formula  space group  case  method  result
Sr$_{2}$AlAsO$_{6}$  P6$_{3}$mc  -  DFT-r2SCAN  crystallographic density D$_{x}$ 5.42 g cm⁻³; cohesive energy E$_{c}$ 5.37 eV atom⁻¹
Mg3Pd3In3Sb8  R3m  no spin  r2SCAN+rVV10  crystallographic density D$_{x}$ 6.29 g cm⁻³; cohesive energy E$_{c}$ 3.25 eV atom⁻¹; total DOS at the Fermi energy 0.277 per eV per atom
SbB$_{2}$CO$_{6}$  P1  -  r2SCAN+rVV10  crystallographic density D$_{x}$ 3.41 g cm⁻³; energy above the lowest-energy combination of other phases 70 meV per atom; cohesive energy E$_{c}$ 5.93 eV atom⁻¹; total DOS at the Fermi energy 0.04 per eV per atom
NaCa$_{3}$Mn$_{8}$Si$_{8}$  P4/mmm  -  DFT-PBEsol  crystallographic density D$_{x}$ 4.34 g cm⁻³; energy above the lowest-energy combination of other phases 154 meV per atom; total DOS at the Fermi energy 0.44 per eV per atom
Mn$_{4}$Pd$_{2}$Cu$_{2}$N  I4/mmm  -  DFT-r2SCAN  crystallographic density D$_{x}$ 8.23 g cm⁻³; energy above the lowest-energy combination of other phases 43 meV per atom; cohesive energy E$_{c}$ 4.12 eV atom⁻¹; total DOS at the Fermi energy 0.31 per eV per atom
SrCa$_{4}$Si$_{2}$  I4/mmm  -  DFT-r2SCAN  crystallographic density D$_{x}$ 2.09 g cm⁻³; energy above the lowest-energy combination of other phases 22 meV per atom; cohesive energy E$_{c}$ 3.23 eV atom⁻¹; total DOS at the Fermi energy 0.19 per eV per atom
Fe$_{2}$F$_{7}$  Imma  -  r2SCAN+U  crystallographic density D$_{x}$ 3.29 g cm⁻³; energy above the lowest-energy combination of other phases 27 meV per atom
CuGa$_{2}$RhS$_{5}$  P2$_{1}$/m  -  DFT-r2SCAN  crystallographic density D$_{x}$ 4.48 g cm⁻³; energy above the lowest-energy combination of other phases 3 meV per atom; cohesive energy E$_{c}$ 4.02 eV atom⁻¹
Pd$_{5}$Te$_{3}$  P-43m  -  r2SCAN+rVV10  crystallographic density D$_{x}$ 9.29 g cm⁻³; energy above the lowest-energy combination of other phases 231 meV per atom; cohesive energy E$_{c}$ 3.86 eV atom⁻¹; total DOS at the Fermi energy 0.62 per eV per atom
La2PtO5  P42/m  -  DFT-r2SCAN  crystallographic density D$_{x}$ 7.41 g cm⁻³; energy above the lowest-energy combination of other phases 46 meV per atom; cohesive energy E$_{c}$ 6.04 eV atom⁻¹
RhHfO4  P21/m  -  DFT-r2SCAN  crystallographic density D$_{x}$ 7.51 g cm⁻³; cohesive energy E$_{c}$ 6.06 eV atom⁻¹
Hf3P2S3  P3m1  -  r2SCAN+rVV10  crystallographic density D$_{x}$ 7.05 g cm⁻³; energy above the lowest-energy combination of other phases 44 meV per atom; cohesive energy E$_{c}$ 6.09 eV atom⁻¹; total DOS at the Fermi energy 0.14 per eV per atom
Cs$_{2}$Se$_{2}$O$_{7}$  P2$_{1}$  -  DFT-r2SCAN  crystallographic density D$_{x}$ 4.07 g cm⁻³; energy above the lowest-energy combination of other phases -24 meV per atom; cohesive energy E$_{c}$ 3.60 eV atom⁻¹
NaLa$_{2}$Os$_{3}$O$_{11}$  Pn-3  -  DFT-r2SCAN  crystallographic density D$_{x}$ 8.16 g cm⁻³; energy above the lowest-energy combination of other phases 56 meV per atom; cohesive energy E$_{c}$ 5.79 eV atom⁻¹
NbAuSn$_{2}$  P2$_{1}$/m  -  DFT-r2SCAN  crystallographic density D$_{x}$ 9.97 g cm⁻³; energy above the lowest-energy combination of other phases 124 meV per atom; cohesive energy E$_{c}$ 4.12 eV atom⁻¹; total DOS at the Fermi energy 0.48 per eV per atom
MnAl$_{3}$C$_{3}$  R3m  -  DFT-r2SCAN  crystallographic density D$_{x}$ 3.56 g cm⁻³; energy above the lowest-energy combination of other phases 203 meV per atom; cohesive energy E$_{c}$ 5.26 eV atom⁻¹; total DOS at the Fermi energy 0.10 per eV per atom
CaSiAs$_{2}$S$_{6}$  P1  -  DFT-r2SCAN  crystallographic density D$_{x}$ 2.61 g cm⁻³; energy above the lowest-energy combination of other phases 42 meV per atom; cohesive energy E$_{c}$ 3.80 eV atom⁻¹
Na$_{4}$Li$_{7}$Cu$_{3}$SnTe$_{9}$  C222$_{1}$  -  HSEsol  crystallographic density D$_{x}$ 4.50 g cm⁻³; energy above the lowest-energy combination of other phases 60 meV per atom
Ir2O3F  C2/m  -  DFT-r2SCAN  crystallographic density D$_{x}$ 11.03 g cm⁻³; energy above the lowest-energy combination of other phases 53 meV per atom; cohesive energy E$_{c}$ 4.94 eV atom⁻¹; total DOS at the Fermi energy 0.46 per eV per atom
Fe$_{3}$Pt  Fm-3m  -  DFT-r2SCAN  crystallographic density D$_{x}$ 11.59 g cm⁻³; energy above the lowest-energy combination of other phases 26 meV per atom; cohesive energy E$_{c}$ 5.10 eV atom⁻¹; total DOS at the Fermi energy 0.58 per eV per atom
NiAl3SiN5  Pbam  -  DFT-r2SCAN  crystallographic density D$_{x}$ 3.78 g cm⁻³; energy above the lowest-energy combination of other phases 136 meV per atom; cohesive energy E$_{c}$ 5.55 eV atom⁻¹; total DOS at the Fermi energy 0.06 per eV per atom
VNiC  Pma2  -  DFT-r2SCAN  crystallographic density D$_{x}$ 6.92 g cm⁻³; energy above the lowest-energy combination of other phases 58 meV per atom; cohesive energy E$_{c}$ 5.99 eV atom⁻¹; total DOS at the Fermi energy 0.67 per eV per atom
Ba2BiBr  R-3m  -  r2SCAN+rVV10  crystallographic density D$_{x}$ 5.53 g cm⁻³; cohesive energy E$_{c}$ 3.82 eV atom⁻¹
BiNiO2F  Cm  -  r2SCAN+rVV10  crystallographic density D$_{x}$ 8.33 g cm⁻³; energy above the lowest-energy combination of other phases 87 meV per atom; cohesive energy E$_{c}$ 4.41 eV atom⁻¹